With HSE06, we obtain for NaBaBSe3 [C2/m] a calculated bandgap energy of 2.60 eV. With r²SCAN, we obtain for Mg2ZnSnF8 [Cmmm] a calculated bandgap energy of 3.89 eV. Calculations on RbLiCrCl6 [C2] with HSE06 yield a calculated bandgap energy of 1.27 eV. Calculations on Na4GeSe4·14H2O [C2] with r²SCAN+rVV10 yield a calculated bandgap energy of 2.73 eV.